First-principles data

α-cristobalite SiO2(101) terminated by 4.9 non-geminal single silanol groups per nm², reaction O-HfCl3* + Me2NNH2 → O-HfCl2(NHNMe2)* + HCl (co-reactant's ligand exchange; following O-H* + HfCl4 → O-HfCl3* + HCl; the grafted Hf is bonded to one O and one OH of the surface), A = 1.63 nm² per surface cell by RPBE//r²SCAN+rVV10 (remark: not checked against measurements) → adsorption energy before reaction (negative if bound) -0.16 eV, reaction energy (from the separated reactants to the separated products) 0.67 eV, reaction energy (from the separated reactants to the adsorbed products, before desorption) 0.65 eV, desorption energy of the gaseous product 0.02 eV
silicon (100)-(2×1) with a single hydrogen on each dimer atom, etch step (*Si)2(*SiH)SiH + H2O(g) → (*Si)(*SiH)SiH(OH) + *SiH (H2O breaking the Si-Si back bond), surface area of 1.18 nm² per cell by ωB97M-V//r²SCAN+rVV10 (remark: not checked against measurements) → adsorption energy before reaction (negative if bound) -0.26 eV, reaction energy (from the separated reactants to the product) -0.11 eV
hydroxylated cubic bixbyite In2O3(111) with 3.4 bridging OH groups per nm², reaction O-H* + MoO2Cl2 → O-MoO2Cl* + HCl (first ligand exchange), A = 1.78 nm² per surface cell by HSE06-D3(BJ)//r²SCAN+rVV10 (remark: not checked against measurements; a more strongly bound state lies off this path) → adsorption energy before reaction (negative if bound) -2.14 eV
Si0.5Ge0.5(100)-(2×1), with one Cl on each dimer atom, etch step Cl2(g) → Cl (held as an anion, near the surface but with no covalent bond to it) + Cl (on the site's own Si and its neighbour Ge), with the surface's Si-Ge parted (the first reaction of Cl2 near the Si-Si back bond of (*Ge)(*GeCl)(*Si)SiCl), surface area of 1.22 nm² per cell by r²SCAN+rVV10 (remark: not checked against measurements; one random arrangement of the alloy) → adsorption energy before reaction (negative if bound) -0.21 eV, reaction energy (from the separated reactants to the product) -0.30 eV
otherwise H-covered 4H-SiC(000-1), reaction Al(CH3)3(g) → Al(CH3)2* + CH3* (dissociative adsorption) at two neighbouring top atoms (bare C and bare C), A = 0.98 nm² per surface cell by r²SCAN+rVV10 (remark: not checked against measurements) → adsorption energy before reaction (negative if bound) -0.97 eV, reaction energy (from the separated reactants to the product) -4.10 eV
β-Si3N4(0001) with 6.0 surface NH2 and 6.0 surface NH species per square nanometre, reaction N-SiH2Cl* + N2H4 → N-SiH2(NHNH2)* + HCl (co-reactant's ligand exchange; following N-H* + SiH2Cl2 → N-SiH2Cl* + HCl; the grafted Si is bonded to one NH of the surface), A = 1.50 nm² per surface cell by r²SCAN+rVV10 (remark: not checked against measurements) → adsorption energy before reaction (negative if bound) -0.47 eV
hydroxylated m-HfO2(-111) with 2.3 terminal and 2.3 bridging OH groups per nm², reaction O-H* + MoO2Cl2 → O-MoO2Cl* + HCl (first ligand exchange), A = 1.31 nm² per surface cell by r²SCAN+rVV10 (remark: not checked against measurements) → adsorption energy before reaction (negative if bound) -2.34 eV, reaction energy (from the separated reactants to the separated products) -1.48 eV, reaction energy (from the separated reactants to the separated products, at the best site found) -1.88 eV, reaction energy (from the separated reactants to the adsorbed products, before desorption) -2.09 eV, desorption energy of the gaseous product 0.61 eV
clean Ge(001)-2×1, reaction PH3(g) → PH2* + H* (dissociative adsorption) at neighbouring atoms of two dimers in one row (bare Ge and bare Ge), 2.56 nm² cell by RPBE//r²SCAN+rVV10 (remark: not checked against measurements) → adsorption energy before reaction (negative if bound) -0.40 eV, reaction energy (from the separated reactants to the product) -0.62 eV